K2Mg3Ga3 (space group R3m, no. 160) by PW91 → E_f 0.1 eV per atom
Nb5MoC3B3 (space group P3m1, no. 156) by PET-MAD-S 1.6 (machine-learned potential) → elastic stiffness constant C44 130.5 GPa, isotropic Poisson ratio (VRH) 0.354, longitudinal sound velocity v_l (polycrystalline) 7.601 km/s, S-wave velocity of the polycrystalline material 3.609 km/s, elastic Debye temperature θ_D 533.3 K
Zn2CuGeO4 (space group R3m) by SevenNet-0 (machine-learned potential) → volume 12 Å3/atom
Ag2CuSn (space group I-4m2, no. 119) by rVV10 (remark: doubtful) → Fermi-surface average of v_F 9.157 10⁵ m/s
Sc2Al3BN6 (space group Cm) by SevenNet-0 (machine-learned potential) (remark: without LO-TO splitting) → highest phonon wavenumber at q = 0 (without LO–TO splitting) 887 1/cm
TaVC (space group P3m1, no. 156) by RPBE → volume 13 Å3/atom
GeSc2Se2Te2 (space group R3m, no. 160), at 3 GPa by PBE+D3(BJ) → volume 24 Å3/atom
TiVC2 (space group Pmmm) by r2SCAN meta-GGA → density of states within about 0.2 eV of the Fermi energy 0.546 states/eV per atom, Fermi-surface average of v_F 4.079 10⁵ m/s
ordered Zr0.25Ti0.75O2 (space group C222, no. 21), -1.5% [001] uniaxial strain by DFT-LDA (remark: doubtful) → hole conductivity effective mass (directional harmonic mean) 2.409 m_0
indium monoselenide, 2D slab, isotropic in-plane strain of -1% by HSE06 hybrid DFT → valence band maximum below the vacuum level 6.5 eV
YInN2 (space group P4/mmm, no. 123) by PET-OMAD-S (machine-learned potential) (remark: without LO-TO splitting) → highest phonon wavenumber at q = 0 (without LO–TO splitting) 467 1/cm
Al5InTe3Se3, sheet, +1% biaxial strain in its plane by HSE06@PBE (remark: doubtful) → valence band maximum below the vacuum level 5.7 eV
MnGaAlSe4, sheet by DFT (PBEsol) → net spin moment 0.6 μB per atom
HgInGaTe4 (space group Aem2) by DFT (PBEsol) → E_f -0.2 eV per atom
SnBi4Te7 (space group P-3m1, no. 164), +1.5% (0001) biaxial strain by DFT (PBE) → calculated energy band gap 0.3 eV
TaMoO4 (space group P-421m, no. 113) by PET-OMat-S (machine-learned potential) (remark: doubtful: it relaxed to a cell whose proportions differ from the given one's by over 8%) → elastic stiffness constant C44 76.74 GPa, isotropic Poisson ratio (VRH) 0.315, longitudinal sound velocity v_l (polycrystalline) 6.483 km/s, S-wave velocity of the polycrystalline material 3.369 km/s, elastic Debye temperature θ_D 484.7 K
Sr5Cr5Si6 (space group Cm, no. 8), same cell size and shape as Sr5Mo5Si6 by DFT (PBEsol) (remark: doubtful) → density of states within about 0.4 eV of the Fermi energy 0.604 states/eV per atom, spin polarisation of the electronic states near the Fermi level 10.34 %, largest atomic spin magnetic moment 2.075 μB
ZrTi2Mo2N5 (space group C2/m, no. 12), -3% biaxial strain parallel to (001), zero out-of-plane strain by DFT (PBE) → density of states within about 0.2 eV of the Fermi energy 0.433 states/eV per atom, strain energy 44.77 meV/atom, average of the two in-plane principal stresses (tension taken as positive) -24.51 GPa
Fe2Co2BC (space group Pm, no. 6), -1.5% [100] uniaxial strain by DFT (PBEsol) → density of states within about 0.2 eV of the Fermi energy 0.845 states/eV per atom, spin polarisation of the electronic states near the Fermi level -55.24 %, largest atomic spin magnetic moment 1.731 μB, strain energy 1.014 meV/atom, uniaxial stress (+ tensile, − compressive) -2.398 GPa
Co2Pt5NiSi8 (space group Cm, no. 8), +2% [100] uniaxial strain by DFT (PBEsol) → volume 14 Å3/atom
ordered Ta0.5Nb0.5 (space group Cmmm, no. 65), +2.25% shear, axes [010] and [001] by DFT (PBEsol) → lowest zone-centre optic mode frequency (negative when imaginary) 115.8 1/cm
In2GaAs3 (space group P3m1, no. 156), same cell size and shape as In2GaSb3 by MACE-MPA-0 (machine-learned potential) → Voigt–Reuss–Hill shear modulus 20.30 GPa, Hill-averaged Young's modulus 45.89 GPa, elastic stiffness constant C11 51.52 GPa, elastic stiffness constant C12 8.32 GPa, elastic stiffness constant C13 3.23 GPa, elastic stiffness constant C33 53.59 GPa
Tl12NFBr8 (space group P4/m, no. 83) by DFT (PBE) → calculated E_g^dir 1.046 eV
NaSnN (space group P63mc, no. 186), -3% axial strain along [0001] at fixed cross-section by DFT (PBEsol) → strain energy 4.830 meV/atom, uniaxial stress (+ tensile, − compressive) -2.917 GPa